DFT results

At the HSE06 hybrid DFT level, BiHfZr2N4 (P2/m) (remark: without LO-TO splitting) shows a highest Γ-point phonon frequency of 519 cm-1.
At the PET-OMat-S (machine-learned potential) level, AlAu₃Mn₂ (P4mm, #99) (remark: without LO-TO splitting) shows a highest Γ-point phonon frequency of 254 cm-1.
According to PET-OMat-S (machine-learned potential), GaRh₂U₂ (P4/mbm, #127) (remark: without LO-TO splitting) has a highest Γ-point phonon frequency of 168 cm-1.
According to MACE-MPA-0 (machine-learned potential), PbSi₅ (Fmm2, #42) (remark: without LO-TO splitting) has a highest Γ-point phonon frequency of 384 cm-1.
At the PET-OMat-S (machine-learned potential) level, Cr3Ni (Pm-3n) (remark: without LO-TO splitting) shows a highest Γ-point phonon frequency of 284 cm-1.
At the PET-MAD-S 1.6 (machine-learned potential) level, MgSn2ZnTe4 (P2/m) (remark: without LO-TO splitting) shows a highest Γ-point phonon frequency of 194 cm-1.
According to MEAM (force field), Mn2Fe2Ni3 (Imm2) (remark: without LO-TO splitting) has a highest Γ-point phonon frequency of 291 cm-1.
According to DFT (PBEsol), Sc2In3BN6 (P3m1) (remark: without LO-TO splitting) has a highest Γ-point phonon frequency of 659 cm-1.
According to DFT (PBEsol), gamma-ZrH (P42/mmc) (+0.8% biaxial strain in the (001) plane) (remark: without LO-TO splitting) has a highest Γ-point phonon frequency of 1334 cm-1.
At the MACE-MPA-0 (machine-learned potential) level, AsPSiZn (Cc, #9) (remark: without LO-TO splitting) shows a highest Γ-point phonon frequency of 438 cm-1.
According to MACE-MPA-0 (machine-learned potential), Tl6OSe2 (P-3m1) (remark: without LO-TO splitting) has a highest Γ-point phonon frequency of 264 cm-1.
According to PET-MAD-S 1.6+D3(BJ) (machine-learned potential), AlBr₆Sc (Fm3̄m, #225) (remark: without LO-TO splitting) has a highest Γ-point phonon frequency of 293 cm-1.
According to PET-MAD-S 1.6+D3(BJ) (machine-learned potential), BiPSr₂Zn (Cmc2₁, #36) (remark: without LO-TO splitting) has a highest Γ-point phonon frequency of 261 cm-1.
According to rev-vdW-DF2, CSe2 (P42/mnm) (at 2 GPa) (remark: without LO-TO splitting) has a highest Γ-point phonon frequency of 1216 cm-1.
According to MACE-MPA-0 (machine-learned potential), Ag₂SmZn (R3̄m, #166) (remark: doubtful: it relaxed to a cell whose proportions differ from the given one's by over 8%; without LO-TO splitting) has a highest Γ-point phonon frequency of 141 cm-1.
According to EAM (force field), Co₉NiTa₂ (P4/mmm, #123) (remark: without LO-TO splitting) has a highest Γ-point phonon frequency of 298 cm-1.
At the DFT (PBEsol) level, Cs₂Hg₂Te₃ (C2/m, #12) (remark: without LO-TO splitting) shows a highest Γ-point phonon frequency of 142 cm-1.
At the DFT (PBEsol) level, Ag₃BrI₂ (Imm2, #44) (remark: without LO-TO splitting) shows a highest Γ-point phonon frequency of 135 cm-1.
According to vdW-DF-C09, CdPSb (R3m, #160) (remark: without LO-TO splitting) has a highest Γ-point phonon frequency of 242 cm-1.
According to MACE-MPA-0 (machine-learned potential), Ca2RuBiO6 (Fm-3m) (remark: without LO-TO splitting) has a highest Γ-point phonon frequency of 676 cm-1.
At the MACE-MPA-0 (machine-learned potential) level, Co2Pt2Cu3 (R3m) (remark: without LO-TO splitting) shows a highest Γ-point phonon frequency of 233 cm-1.
According to SevenNet-l3i5 (machine-learned potential), Bi₂Hf₆Hg (P6̄2m, #189) (remark: doubtful: it relaxed to a cell whose proportions differ from the given one's by over 8%; without LO-TO splitting) has a highest Γ-point phonon frequency of 140 cm-1.
At the r2SCAN+rVV10 level, HfNbMoS6 (R3) (remark: not the ground state; doubtful; without LO-TO splitting) shows a highest Γ-point phonon frequency of 350 cm-1.
At the r2SCAN meta-GGA level, Cs₂F₆Sn (Fm3̄m, #225) (remark: without LO-TO splitting) shows a highest Γ-point phonon frequency of 559 cm-1.